Simulation summary

According to r2SCAN shifted to the HSE06 gap, PtCrPaO₆ in P-31c, #163 has an ordinary index n_o at 589 nm (E ⊥ c) of 2.60 and a refractive index along the c axis at 589 nm of 2.44.

According to r2SCAN+rVV10, C₁₅H₁₈N₂O₂ in P-1, #2 has an average net Bader charge per C atom of 0.20 e, an average net Bader charge per H atom of 0.13 e, an average net Bader charge per O atom of -1.29 e and an average net Bader charge per N atom of -1.37 e.